Relaxed structures from a DFT study of these cases:
- a 2-atom Fe cluster on α-cristobalite SiO2(101) with 4.9 single silanols per nm²
- a single Fe adatom on α-cristobalite SiO2(101) with 4.9 single silanols per nm²
- a 3-atom Fe cluster on α-cristobalite SiO2(101) with 4.9 single silanols per nm²
- a 4-atom Fe cluster on α-cristobalite SiO2(101) with 4.9 single silanols per nm²
- a 5-atom Fe cluster on α-cristobalite SiO2(101) with 4.9 single silanols per nm²
- a 6-atom Fe cluster on α-cristobalite SiO2(101) with 4.9 single silanols per nm²

They can include metastable forms and reference structures, such as a clean host or a free molecule. Learned potentials proposed many of the starting structures, and made any amorphous part.

A slab (Fe2H16O64Si32, net moment 6 μB), relaxed in r2SCAN+rVV10 with the first 40 atoms held:
114
Lattice="12.8567 0 0 -2.0524 12.6918 0 0 0 26.8" pbc="T T F"
H 7.08 2.814 2
H 3.353 5.987 2
H -0.375 9.16 2
H 8.755 12.333 2
H 1.73 0.184 2.474
H 10.859 3.357 2.474
H 7.132 6.53 2.474
H 3.405 9.703 2.474
O 5.86 1.102 3.332
O 2.133 4.275 3.332
O 11.262 7.448 3.332
O 7.535 10.621 3.332
Si 6.589 2.542 3.355
Si 2.862 5.715 3.355
Si -0.866 8.888 3.355
Si 8.264 12.061 3.355
Si 2.254 0.294 3.843
O 9.267 0.518 3.774
Si 11.383 3.467 3.843
O 5.539 3.691 3.774
Si 7.656 6.64 3.843
O 1.812 6.864 3.774
Si 3.929 9.813 3.843
O 10.941 10.037 3.774
O 0 2.816 3.898
O 9.129 5.989 3.898
O 5.402 9.162 3.898
O 1.675 12.335 3.898
Si 5.232 0.017 4.345
O 2.383 1.84 4.29
Si 1.505 3.19 4.345
O 11.512 5.013 4.29
Si 10.634 6.363 4.345
O 7.785 8.186 4.29
Si 6.907 9.536 4.345
O 4.058 11.359 4.29
O 7.806 2.578 4.414
O 4.078 5.75 4.414
O 0.351 8.923 4.414
O 9.48 12.096 4.414
Si 1.654 8.067 4.847
Si 9.104 1.723 4.851
O 10.412 2.669 4.867
Si 5.373 4.891 4.852
O 6.68 5.841 4.865
O 2.953 9.026 4.861
Si 10.78 11.236 4.85
O -0.778 12.197 4.865
O 5.268 0.665 5.82
O 1.486 3.833 5.828
O 10.672 6.972 5.838
O 6.938 10.177 5.824
O 5.139 4.311 6.34
O 1.49 7.483 6.338
O 10.594 10.644 6.343
O 8.904 1.177 6.362
O 5.542 8.465 7.235
O 1.734 11.699 7.206
Si 4.591 0.409 7.256
O 0.088 2.192 7.309
Si 0.867 3.625 7.301
O 9.233 5.302 7.267
Si 10.026 6.718 7.294
Si 6.293 9.898 7.273
O 3.581 1.617 7.597
O 9.001 7.931 7.605
O 5.255 11.087 7.62
O -0.141 4.813 7.7
Si 9.368 1.341 7.9
Si 5.676 4.477 7.86
Si 1.991 7.721 7.861
Si 11.089 10.827 7.873
O 7.148 3.83 7.982
O 10.852 0.722 8.109
O 3.454 7.087 8.107
O -0.289 10.238 8.106
O 2.131 9.295 8.199
O -1.663 12.408 8.229
Si 12.402 1.072 8.329
O 5.817 6.035 8.26
Si 1.255 10.64 8.343
O 5.751 0.396 8.384
O 9.505 2.886 8.377
O 2.067 3.628 8.378
Si 8.649 4.28 8.386
O 11.17 6.755 8.431
Si 5.005 7.428 8.37
O 7.462 9.931 8.391
Si 3.357 2.735 8.749
O 8.339 0.52 8.835
O 4.657 3.691 8.845
Si -0.322 5.972 8.844
O 0.921 7.004 8.816
Si 8.773 9.051 8.753
O 10.045 10.054 8.833
Si 5.01 12.217 8.754
O 8.755 5.017 9.818
O 5.227 8.105 9.834
O 1.465 11.314 9.811
O 12.546 1.672 9.875
H 0.59 1.853 10.193
O 2.946 2.011 10.15
H 6.124 8.042 10.189
O 8.43 8.333 10.171
H 2.359 11.252 10.174
O 4.653 11.518 10.178
O -0.357 5.41 10.344
H 8.825 7.467 10.334
H 3.355 1.165 10.358
H 5.064 10.67 10.377
H 9.137 4.47 10.569
H 11.838 4.739 10.651
Fe 10.971 2.621 10.82
Fe 10.172 3.61 12.479

A slab (Fe2H16O64Si32, net moment 6 μB), relaxed in r2SCAN+rVV10 with the first 40 atoms held:
114
Lattice="12.8567 0 0 -2.0524 12.6918 0 0 0 26.8" pbc="T T F"
H 7.08 2.814 2
H 3.353 5.987 2
H -0.375 9.16 2
H 8.755 12.333 2
H 1.73 0.184 2.474
H 10.859 3.357 2.474
H 7.132 6.53 2.474
H 3.405 9.703 2.474
O 5.86 1.102 3.332
O 2.133 4.275 3.332
O 11.262 7.448 3.332
O 7.535 10.621 3.332
Si 6.589 2.542 3.355
Si 2.862 5.715 3.355
Si -0.866 8.888 3.355
Si 8.264 12.061 3.355
Si 2.254 0.294 3.843
O 9.267 0.518 3.774
Si 11.383 3.467 3.843
O 5.539 3.691 3.774
Si 7.656 6.64 3.843
O 1.812 6.864 3.774
Si 3.929 9.813 3.843
O 10.941 10.037 3.774
O 0 2.816 3.898
O 9.129 5.989 3.898
O 5.402 9.162 3.898
O 1.675 12.335 3.898
Si 5.232 0.017 4.345
O 2.383 1.84 4.29
Si 1.505 3.19 4.345
O 11.512 5.013 4.29
Si 10.634 6.363 4.345
O 7.785 8.186 4.29
Si 6.907 9.536 4.345
O 4.058 11.359 4.29
O 7.806 2.578 4.414
O 4.078 5.75 4.414
O 0.351 8.923 4.414
O 9.48 12.096 4.414
Si 1.648 8.065 4.848
Si 9.104 1.718 4.857
O 10.406 2.674 4.861
Si 5.377 4.89 4.851
O 6.677 5.85 4.863
O 2.955 9.015 4.865
Si 10.784 11.24 4.852
O -0.774 12.197 4.862
O 5.248 0.68 5.809
O 1.533 3.836 5.82
O 10.656 7.003 5.825
O 6.899 10.163 5.836
O 5.188 4.305 6.344
O 1.428 7.484 6.338
O 8.921 1.148 6.358
O 10.623 10.667 6.355
O 0.076 2.173 7.229
O 9.197 5.342 7.24
Si 4.607 0.43 7.262
Si 0.862 3.587 7.261
Si 9.995 6.748 7.269
O 5.493 8.534 7.337
Si 6.261 9.964 7.303
O 1.821 11.677 7.253
O 3.553 1.609 7.598
O -0.155 4.795 7.595
O 8.984 7.962 7.619
O 5.263 11.167 7.671
Si 9.404 1.357 7.894
Si 5.667 4.505 7.877
Si 1.92 7.679 7.865
Si -1.73 10.891 7.88
O 10.879 0.746 8.121
O 7.142 3.908 8.12
O 3.386 7.024 8.064
O -0.259 10.293 8.139
O 5.774 6.075 8.248
O 2.089 9.234 8.249
O 9.531 2.927 8.258
O -1.643 12.455 8.257
O 5.784 0.51 8.357
Si 12.42 1.133 8.37
O 2.02 3.605 8.39
Si 8.684 4.294 8.375
O 11.151 6.769 8.398
Si 4.914 7.428 8.36
O 7.468 9.98 8.393
Si 1.298 10.639 8.391
Si 3.338 2.735 8.744
Si 8.799 9.125 8.718
O 4.616 3.725 8.826
Si -0.385 5.904 8.753
O 0.883 6.908 8.836
O 10.079 10.09 8.823
Si 5.012 12.315 8.81
O 8.368 0.586 8.86
O -0.214 1.824 9.828
O 8.891 4.985 9.835
O 5.12 8.077 9.852
O 1.55 11.291 9.854
H 0.676 1.744 10.196
O 2.981 2.039 10.169
H 9.774 4.903 10.218
O -0.723 5.181 10.168
O 8.437 8.469 10.183
H 2.473 11.307 10.163
O 4.563 11.686 10.222
H -0.344 4.311 10.332
H 3.457 1.242 10.421
H 8.771 7.598 10.427
H 4.486 7.974 10.574
H 5.165 11.039 10.731
Fe 6.581 9.23 11.004
Fe 5.833 9.936 12.825

A slab (Fe2H16O64Si32, net moment 6 μB), relaxed in r2SCAN+rVV10 with the first 40 atoms held:
114
Lattice="12.8567 0 0 -2.0524 12.6918 0 0 0 26.8" pbc="T T F"
H 7.08 2.814 2
H 3.353 5.987 2
H -0.375 9.16 2
H 8.755 12.333 2
H 1.73 0.184 2.474
H 10.859 3.357 2.474
H 7.132 6.53 2.474
H 3.405 9.703 2.474
O 5.86 1.102 3.332
O 2.133 4.275 3.332
O 11.262 7.448 3.332
O 7.535 10.621 3.332
Si 6.589 2.542 3.355
Si 2.862 5.715 3.355
Si -0.866 8.888 3.355
Si 8.264 12.061 3.355
Si 2.254 0.294 3.843
O 9.267 0.518 3.774
Si 11.383 3.467 3.843
O 5.539 3.691 3.774
Si 7.656 6.64 3.843
O 1.812 6.864 3.774
Si 3.929 9.813 3.843
O 10.941 10.037 3.774
O 0 2.816 3.898
O 9.129 5.989 3.898
O 5.402 9.162 3.898
O 1.675 12.335 3.898
Si 5.232 0.017 4.345
O 2.383 1.84 4.29
Si 1.505 3.19 4.345
O 11.512 5.013 4.29
Si 10.634 6.363 4.345
O 7.785 8.186 4.29
Si 6.907 9.536 4.345
O 4.058 11.359 4.29
O 7.806 2.578 4.414
O 4.078 5.75 4.414
O 0.351 8.923 4.414
O 9.48 12.096 4.414
Si 9.104 1.721 4.841
Si 5.38 4.891 4.847
O 10.409 2.673 4.862
O 6.677 5.852 4.862
Si 1.652 8.063 4.858
O 2.95 9.023 4.862
Si 10.773 11.239 4.851
O -0.774 12.186 4.866
O 5.277 0.632 5.836
O 1.536 3.797 5.843
O 10.678 7.024 5.813
O 6.895 10.182 5.824
O 8.885 1.14 6.322
O 5.214 4.29 6.337
O 10.515 10.691 6.349
O 1.499 7.475 6.357
O 9.23 5.355 7.204
Si 4.633 0.436 7.296
O 0.126 2.154 7.331
Si 0.913 3.568 7.311
Si 10.011 6.769 7.253
O 5.45 8.599 7.33
Si 6.26 10.006 7.295
O 1.705 11.762 7.306
O 3.639 1.681 7.583
O -0.097 4.782 7.643
O 8.985 7.965 7.592
O 5.284 11.226 7.661
Si 9.415 1.369 7.83
Si 5.732 4.543 7.849
Si 1.954 7.713 7.898
Si 11.033 10.844 7.872
O 10.866 0.676 7.994
O -0.349 10.205 7.977
O 7.197 3.925 8.108
O 5.841 6.124 8.146
O 9.612 2.938 8.167
O 3.429 7.107 8.178
O 2.037 9.296 8.206
Si 8.751 4.292 8.335
Si 1.162 10.633 8.32
O -1.686 12.392 8.333
O 5.756 0.418 8.449
Si 12.379 1.081 8.377
O 2.082 3.583 8.433
O 11.17 6.772 8.38
Si 4.981 7.466 8.376
O 7.463 9.985 8.372
Si 8.739 9.08 8.739
O 8.359 0.7 8.829
Si 3.448 2.775 8.756
O 4.683 3.816 8.843
Si -0.361 5.928 8.759
O 0.9 6.933 8.841
O 10.037 10.038 8.86
Si 5.081 12.331 8.852
O 12.5 1.797 9.835
O 8.981 4.948 9.807
O 5.295 7.972 9.918
O 1.259 11.222 9.863
H 1.161 12.179 9.98
H 9.889 4.921 10.14
H 6.239 8.101 10.138
O 8.318 8.344 10.134
O 3.31 1.956 10.159
O -0.732 5.233 10.185
O 5.063 11.729 10.327
H -0.25 4.437 10.428
H 8.757 7.516 10.358
H 12.282 1.278 10.611
H 4.355 11.083 10.654
H 3.849 2.242 10.899
Fe 3.894 8.787 11.27
Fe 2.384 10.22 11.439

A slab (Fe2H16O64Si32, net moment 6 μB), relaxed in r2SCAN+rVV10 with the first 40 atoms held:
114
Lattice="12.8567 0 0 -2.0524 12.6918 0 0 0 26.8" pbc="T T F"
H 7.08 2.814 2
H 3.353 5.987 2
H -0.375 9.16 2
H 8.755 12.333 2
H 1.73 0.184 2.474
H 10.859 3.357 2.474
H 7.132 6.53 2.474
H 3.405 9.703 2.474
O 5.86 1.102 3.332
O 2.133 4.275 3.332
O 11.262 7.448 3.332
O 7.535 10.621 3.332
Si 6.589 2.542 3.355
Si 2.862 5.715 3.355
Si -0.866 8.888 3.355
Si 8.264 12.061 3.355
Si 2.254 0.294 3.843
O 9.267 0.518 3.774
Si 11.383 3.467 3.843
O 5.539 3.691 3.774
Si 7.656 6.64 3.843
O 1.812 6.864 3.774
Si 3.929 9.813 3.843
O 10.941 10.037 3.774
O 0 2.816 3.898
O 9.129 5.989 3.898
O 5.402 9.162 3.898
O 1.675 12.335 3.898
Si 5.232 0.017 4.345
O 2.383 1.84 4.29
Si 1.505 3.19 4.345
O 11.512 5.013 4.29
Si 10.634 6.363 4.345
O 7.785 8.186 4.29
Si 6.907 9.536 4.345
O 4.058 11.359 4.29
O 7.806 2.578 4.414
O 4.078 5.75 4.414
O 0.351 8.923 4.414
O 9.48 12.096 4.414
Si 9.107 1.722 4.838
Si 10.775 11.236 4.849
O 10.408 2.677 4.864
Si 5.378 4.892 4.856
O 6.681 5.847 4.863
Si 1.648 8.066 4.851
O 2.955 9.015 4.865
O -0.775 12.188 4.866
O 5.299 0.625 5.841
O 1.525 3.814 5.832
O 10.68 7.003 5.821
O 6.906 10.188 5.825
O 8.929 1.124 6.324
O 1.429 7.495 6.347
O 10.527 10.657 6.335
O 5.192 4.333 6.363
O 9.238 5.308 7.208
O 1.832 11.624 7.244
Si 4.673 0.35 7.304
O 0.113 2.112 7.258
Si 0.889 3.535 7.283
Si 10.019 6.725 7.258
O 5.544 8.49 7.258
Si 6.303 9.931 7.299
O 3.629 1.551 7.616
O 8.994 7.912 7.612
O -0.14 4.722 7.651
Si 9.416 1.347 7.838
Si 11.072 10.817 7.849
O 5.312 11.109 7.752
Si 5.677 4.509 7.901
Si 1.935 7.672 7.874
O 3.419 7.063 8.036
O -0.306 10.196 7.955
O 10.877 0.713 8.134
O 7.161 3.914 8.116
O 9.548 2.907 8.226
O 5.781 6.069 8.319
Si 4.949 7.449 8.348
O 2.045 9.219 8.314
Si 1.204 10.604 8.34
O -1.658 12.373 8.265
Si 12.435 1.066 8.378
O 2.065 3.542 8.392
Si 8.71 4.281 8.35
O 11.18 6.735 8.384
O 7.507 9.924 8.378
O 5.795 0.376 8.467
O 8.37 0.573 8.806
Si 3.388 2.676 8.753
O 4.643 3.695 8.842
Si -0.363 5.876 8.764
O 0.923 6.85 8.834
Si 8.792 9.035 8.761
O 10.079 10.014 8.842
Si 4.98 12.127 9.009
O 8.941 4.963 9.813
O 5.028 8.168 9.819
H 4.159 9.964 9.816
O 1.249 11.301 9.811
O -0.232 1.712 9.862
O 3.929 10.906 9.943
H 3.302 1.021 10.245
H 0.669 1.687 10.213
O 3.048 1.949 10.173
H 9.845 4.919 10.156
O -0.737 5.211 10.204
H 5.912 8.257 10.203
O 8.442 8.328 10.182
H 2.158 11.214 10.158
H 8.758 7.429 10.323
H -0.254 4.427 10.478
Fe 6.942 12.594 10.617
Fe 5.1 11.767 11.291

A slab (Fe2H16O64Si32, net moment 6 μB), relaxed in r2SCAN+rVV10 with the first 40 atoms held:
114
Lattice="12.8567 0 0 -2.0524 12.6918 0 0 0 26.8" pbc="T T F"
H 7.08 2.814 2
H 3.353 5.987 2
H -0.375 9.16 2
H 8.755 12.333 2
H 1.73 0.184 2.474
H 10.859 3.357 2.474
H 7.132 6.53 2.474
H 3.405 9.703 2.474
O 5.86 1.102 3.332
O 2.133 4.275 3.332
O 11.262 7.448 3.332
O 7.535 10.621 3.332
Si 6.589 2.542 3.355
Si 2.862 5.715 3.355
Si -0.866 8.888 3.355
Si 8.264 12.061 3.355
Si 2.254 0.294 3.843
O 9.267 0.518 3.774
Si 11.383 3.467 3.843
O 5.539 3.691 3.774
Si 7.656 6.64 3.843
O 1.812 6.864 3.774
Si 3.929 9.813 3.843
O 10.941 10.037 3.774
O 0 2.816 3.898
O 9.129 5.989 3.898
O 5.402 9.162 3.898
O 1.675 12.335 3.898
Si 5.232 0.017 4.345
O 2.383 1.84 4.29
Si 1.505 3.19 4.345
O 11.512 5.013 4.29
Si 10.634 6.363 4.345
O 7.785 8.186 4.29
Si 6.907 9.536 4.345
O 4.058 11.359 4.29
O 7.806 2.578 4.414
O 4.078 5.75 4.414
O 0.351 8.923 4.414
O 9.48 12.096 4.414
Si 9.107 1.72 4.849
O 10.407 2.677 4.863
Si 5.377 4.891 4.855
O 6.678 5.849 4.863
Si 1.651 8.067 4.857
O 2.956 9.019 4.862
Si 10.776 11.236 4.851
O -0.776 12.19 4.863
O 5.272 0.651 5.825
O 1.521 3.825 5.829
O 10.653 7.007 5.822
O 6.915 10.179 5.823
O 8.928 1.14 6.345
O 10.544 10.658 6.34
O 5.191 4.322 6.358
O 1.469 7.513 6.364
O 9.177 5.36 7.236
O 1.721 11.703 7.223
Si 4.583 0.408 7.26
O 0.081 2.171 7.268
Si 0.865 3.588 7.281
Si 9.976 6.768 7.261
O 5.484 8.52 7.272
Si 6.262 9.944 7.27
O 3.583 1.635 7.569
O -0.142 4.803 7.623
O 8.962 7.98 7.594
O 5.234 11.141 7.614
Si 9.413 1.374 7.872
Si 5.66 4.513 7.897
Si 1.922 7.741 7.906
Si 11.061 10.85 7.862
O -0.328 10.214 8.03
O 10.872 0.748 8.137
O 7.137 3.919 8.145
O 9.53 2.941 8.23
O 3.395 7.117 8.155
O -1.664 12.415 8.239
O 5.765 6.084 8.279
O 2.057 9.306 8.278
O 5.744 0.423 8.396
Si 12.425 1.106 8.386
O 2.031 3.601 8.404
Si 8.684 4.307 8.372
O 11.131 6.778 8.391
Si 4.943 7.46 8.37
O 7.43 9.978 8.382
Si 1.187 10.674 8.369
Si 3.347 2.721 8.748
Si 8.739 9.102 8.742
Si 5.038 12.293 8.729
O 8.34 0.615 8.819
O 4.615 3.725 8.845
Si -0.392 5.939 8.754
O 0.867 6.948 8.838
O 10.025 10.074 8.839
O 8.916 4.972 9.84
O 1.356 11.432 9.786
O -0.208 1.748 9.863
O 5.195 8.137 9.861
O 3.02 1.947 10.14
O 8.335 8.385 10.149
O 4.877 11.477 10.144
H 3.3 1.023 10.211
H 0.693 1.702 10.207
H 9.821 4.931 10.178
O -0.755 5.246 10.181
H 6.124 8.175 10.153
H 8.78 7.566 10.389
H -0.258 4.469 10.452
H 1.802 10.908 10.542
Fe 3.925 9.56 10.799
H 4.681 11.942 10.966
Fe 2.488 9.581 12.315

A slab (Fe2H16O64Si32, net moment 6 μB), relaxed in r2SCAN+rVV10 with the first 40 atoms held:
114
Lattice="12.8567 0 0 -2.0524 12.6918 0 0 0 26.8" pbc="T T F"
H 7.08 2.814 2
H 3.353 5.987 2
H -0.375 9.16 2
H 8.755 12.333 2
H 1.73 0.184 2.474
H 10.859 3.357 2.474
H 7.132 6.53 2.474
H 3.405 9.703 2.474
O 5.86 1.102 3.332
O 2.133 4.275 3.332
O 11.262 7.448 3.332
O 7.535 10.621 3.332
Si 6.589 2.542 3.355
Si 2.862 5.715 3.355
Si -0.866 8.888 3.355
Si 8.264 12.061 3.355
Si 2.254 0.294 3.843
O 9.267 0.518 3.774
Si 11.383 3.467 3.843
O 5.539 3.691 3.774
Si 7.656 6.64 3.843
O 1.812 6.864 3.774
Si 3.929 9.813 3.843
O 10.941 10.037 3.774
O 0 2.816 3.898
O 9.129 5.989 3.898
O 5.402 9.162 3.898
O 1.675 12.335 3.898
Si 5.232 0.017 4.345
O 2.383 1.84 4.29
Si 1.505 3.19 4.345
O 11.512 5.013 4.29
Si 10.634 6.363 4.345
O 7.785 8.186 4.29
Si 6.907 9.536 4.345
O 4.058 11.359 4.29
O 7.806 2.578 4.414
O 4.078 5.75 4.414
O 0.351 8.923 4.414
O 9.48 12.096 4.414
Si 5.376 4.892 4.85
Si 1.654 8.068 4.848
Si 9.099 1.721 4.853
O 10.412 2.665 4.866
O 6.681 5.845 4.864
O 2.954 9.023 4.863
Si 10.778 11.237 4.856
O -0.777 12.195 4.866
O 5.265 0.665 5.818
O 1.51 3.787 5.849
O 10.686 6.987 5.83
O 6.95 10.179 5.822
O 5.15 4.318 6.337
O 8.852 1.174 6.351
O 1.483 7.497 6.35
O 10.589 10.671 6.361
O 9.297 5.259 7.231
O 5.546 8.465 7.215
O 1.75 11.684 7.204
Si 4.604 0.4 7.26
Si 0.926 3.549 7.332
Si 10.035 6.694 7.274
Si 6.305 9.893 7.269
O 0.104 2.149 7.361
O 3.591 1.599 7.62
O 8.988 7.876 7.608
O 5.269 11.075 7.627
O -0.091 4.756 7.7
Si 5.705 4.491 7.849
Si 9.363 1.319 7.879
Si 2.005 7.729 7.866
Si 11.071 10.814 7.901
O 10.836 0.655 7.977
O 7.177 3.848 7.958
O 3.465 7.093 8.101
O -0.294 10.242 8.105
O 5.843 6.052 8.249
O 2.117 9.293 8.241
O 9.532 2.864 8.341
Si 1.247 10.649 8.349
O 5.768 0.382 8.378
Si 12.346 1.045 8.36
O 2.104 3.569 8.427
Si 8.687 4.258 8.367
O 11.209 6.749 8.395
Si 5.02 7.434 8.357
O 7.475 9.899 8.387
O -1.715 12.371 8.355
O 8.351 0.507 8.84
Si 3.431 2.709 8.798
O 4.688 3.723 8.835
Si -0.293 5.954 8.757
O 0.947 6.975 8.832
Si 8.767 8.996 8.757
O 10.054 9.978 8.84
Si 5.023 12.207 8.761
O 8.788 5.021 9.789
O 5.231 8.124 9.818
O 1.432 11.346 9.81
O 12.425 1.739 9.856
O 3.27 2.003 10.239
O -0.449 5.215 10.219
H 6.123 8.058 10.187
O 8.423 8.259 10.164
H 2.332 11.348 10.167
O 4.656 11.499 10.178
H 3.195 1.044 10.267
H 8.688 7.332 10.252
H 5.022 10.625 10.349
H 9.351 4.541 10.493
H 12.323 1.181 10.639
Fe 11.364 3.416 10.685
H -0.611 5.731 11.018
Fe 10.209 3.297 12.406

A slab (Fe2H16O64Si32, net moment 6 μB), relaxed in r2SCAN+rVV10 with the first 40 atoms held:
114
Lattice="12.8567 0 0 -2.0524 12.6918 0 0 0 26.8" pbc="T T F"
H 7.08 2.814 2
H 3.353 5.987 2
H -0.375 9.16 2
H 8.755 12.333 2
H 1.73 0.184 2.474
H 10.859 3.357 2.474
H 7.132 6.53 2.474
H 3.405 9.703 2.474
O 5.86 1.102 3.332
O 2.133 4.275 3.332
O 11.262 7.448 3.332
O 7.535 10.621 3.332
Si 6.589 2.542 3.355
Si 2.862 5.715 3.355
Si -0.866 8.888 3.355
Si 8.264 12.061 3.355
Si 2.254 0.294 3.843
O 9.267 0.518 3.774
Si 11.383 3.467 3.843
O 5.539 3.691 3.774
Si 7.656 6.64 3.843
O 1.812 6.864 3.774
Si 3.929 9.813 3.843
O 10.941 10.037 3.774
O 0 2.816 3.898
O 9.129 5.989 3.898
O 5.402 9.162 3.898
O 1.675 12.335 3.898
Si 5.232 0.017 4.345
O 2.383 1.84 4.29
Si 1.505 3.19 4.345
O 11.512 5.013 4.29
Si 10.634 6.363 4.345
O 7.785 8.186 4.29
Si 6.907 9.536 4.345
O 4.058 11.359 4.29
O 7.806 2.578 4.414
O 4.078 5.75 4.414
O 0.351 8.923 4.414
O 9.48 12.096 4.414
Si 5.375 4.887 4.841
Si 9.105 1.72 4.851
O 10.406 2.678 4.862
O 6.677 5.846 4.866
Si 1.654 8.064 4.853
O 2.953 9.022 4.865
Si 10.78 11.24 4.858
O -0.773 12.193 4.864
O 5.259 0.677 5.806
O 1.543 3.84 5.819
O 10.67 6.993 5.831
O 6.863 10.174 5.831
O 8.916 1.159 6.348
O 5.161 4.25 6.309
O 1.502 7.473 6.352
O 10.595 10.698 6.373
Si 4.635 0.501 7.276
O 0.083 2.22 7.272
Si 0.886 3.626 7.269
O 9.182 5.421 7.317
Si 10.012 6.809 7.286
Si 6.263 10.057 7.329
O 1.768 11.786 7.321
O 5.503 8.621 7.445
O 3.599 1.713 7.555
O -0.117 4.852 7.58
O 9.028 8.047 7.59
O 5.279 11.267 7.694
Si 5.686 4.483 7.815
Si 9.418 1.388 7.872
Si 1.978 7.716 7.884
Si -1.756 10.909 7.902
O 7.151 3.843 8.031
O 10.889 0.754 8.071
O 5.846 6.072 8.07
O -0.278 10.298 8.106
O 9.582 2.97 8.217
O 3.447 7.088 8.158
O 2.086 9.293 8.191
Si 8.669 4.29 8.345
O -1.647 12.472 8.304
O 5.802 0.581 8.365
Si 12.418 1.153 8.382
O 2.043 3.65 8.399
O 11.17 6.797 8.421
Si 5.006 7.409 8.37
O 7.509 10.084 8.36
Si 1.271 10.664 8.369
Si 3.372 2.789 8.744
Si -0.342 5.951 8.747
Si 8.774 9.169 8.734
O 4.647 3.788 8.84
O 0.921 6.953 8.84
O 8.377 0.701 8.87
O 10.084 10.106 8.878
Si 5.034 12.393 8.882
O 8.824 4.962 9.836
O -0.167 1.772 9.866
O 1.578 11.196 9.897
H -0.431 2.685 10.03
O 5.325 7.738 9.972
O 8.329 8.411 10.117
H 1.419 12.133 10.073
O 3.151 2.006 10.153
O -0.545 5.146 10.152
H 6.245 8.007 10.172
H 8.808 7.61 10.348
O 4.758 11.827 10.315
H 2.236 1.98 10.456
H 8.453 4.457 10.564
H 11.482 5.309 10.607
Fe 3.559 10.613 11.056
Fe 4.022 8.559 11.218
H 3.002 9.436 12.181

A slab (Fe2H16O64Si32, net moment 6 μB), relaxed in PBEsol with the first 40 atoms held:
114
Lattice="12.8567 0 0 -2.0524 12.6918 0 0 0 26.8" pbc="T T F"
H 7.08 2.814 2
H 3.353 5.987 2
H -0.375 9.16 2
H 8.755 12.333 2
H 1.73 0.184 2.474
H 10.859 3.357 2.474
H 7.132 6.53 2.474
H 3.405 9.703 2.474
O 5.86 1.102 3.332
O 2.133 4.275 3.332
O 11.262 7.448 3.332
O 7.535 10.621 3.332
Si 6.589 2.542 3.355
Si 2.862 5.715 3.355
Si -0.866 8.888 3.355
Si 8.264 12.061 3.355
Si 2.254 0.294 3.843
O 9.267 0.518 3.774
Si 11.383 3.467 3.843
O 5.539 3.691 3.774
Si 7.656 6.64 3.843
O 1.812 6.864 3.774
Si 3.929 9.813 3.843
O 10.941 10.037 3.774
O 0 2.816 3.898
O 9.129 5.989 3.898
O 5.402 9.162 3.898
O 1.675 12.335 3.898
Si 5.232 0.017 4.345
O 2.383 1.84 4.29
Si 1.505 3.19 4.345
O 11.512 5.013 4.29
Si 10.634 6.363 4.345
O 7.785 8.186 4.29
Si 6.907 9.536 4.345
O 4.058 11.359 4.29
O 7.806 2.578 4.414
O 4.078 5.75 4.414
O 0.351 8.923 4.414
O 9.48 12.096 4.414
Si 9.107 1.721 4.854
O 10.417 2.674 4.879
Si 5.383 4.89 4.86
O 6.683 5.855 4.88
Si 1.655 8.062 4.874
O 2.957 9.024 4.88
Si 10.776 11.237 4.869
O -0.767 12.187 4.883
O 5.278 0.621 5.849
O 10.688 7.033 5.816
O 6.881 10.178 5.836
O 1.541 3.784 5.858
O 8.88 1.161 6.35
O 5.222 4.289 6.36
O 1.5 7.485 6.389
O 10.522 10.705 6.385
O 9.22 5.354 7.2
Si 4.621 0.431 7.312
Si 0.912 3.555 7.331
Si 10.006 6.772 7.255
Si 6.242 10.015 7.317
O 1.68 11.757 7.33
O 0.111 2.142 7.362
O 5.414 8.613 7.363
O 3.624 1.689 7.575
O -0.104 4.779 7.649
O 8.967 7.97 7.58
O 5.275 11.25 7.687
Si 9.395 1.395 7.871
Si 5.725 4.554 7.885
Si 1.937 7.718 7.948
Si 11.01 10.85 7.931
O 10.84 0.678 8.05
O -0.368 10.211 8.069
O 9.619 2.965 8.228
O 7.195 3.945 8.181
O 5.83 6.14 8.181
O 3.411 7.112 8.263
O 2.022 9.302 8.28
Si 12.353 1.096 8.439
Si 8.755 4.327 8.38
O 11.162 6.79 8.394
Si 4.97 7.485 8.439
O 7.449 9.999 8.401
Si 1.151 10.652 8.39
O -1.718 12.395 8.424
O 5.729 0.426 8.487
O 2.071 3.575 8.473
Si 3.444 2.76 8.78
Si -0.383 5.914 8.779
Si 8.71 9.06 8.758
O 8.326 0.743 8.874
O 4.675 3.815 8.882
O 0.881 6.924 8.893
O 10.014 10.017 8.913
Si 5.066 12.344 8.898
O 9.021 5.038 9.832
O 12.475 1.853 9.889
O 1.292 11.259 9.93
O 5.335 7.983 9.978
H 1.256 12.236 10.036
H 9.961 5.025 10.123
O 8.256 8.27 10.129
O 3.317 1.909 10.178
O -0.8 5.191 10.192
H 6.308 8.107 10.15
H 8.624 7.373 10.257
H -0.413 4.31 10.352
O 5.05 11.76 10.386
H 12.283 1.327 10.681
H 4.39 11.028 10.705
H 3.881 2.191 10.916
Fe 4.025 8.923 11.338
Fe 2.446 10.165 11.396
